Computed values

zinc-blende gallium monoarsenide in F-43m, #216, substitutional Ta on the Ga site, charge 0, spin 1, about Td symmetry, nucleus: As with 3 Ga at 2.46 Å and 1 Ta at 2.52 Å, 2.52 Å from the atom with the most spin, mean of 4 alike | HSE06 (remark: the isotropic part lacks core polarization; in a test radical the isotropic part was over 25% off the all-electron value) | smallest-magnitude principal value of the ⁷⁵As hyperfine tensor: -46.0 MHz | ⁷⁵As principal hyperfine coupling constant of intermediate magnitude: -46.0 MHz | largest-magnitude principal value of the ⁷⁵As hyperfine tensor: -54.2 MHz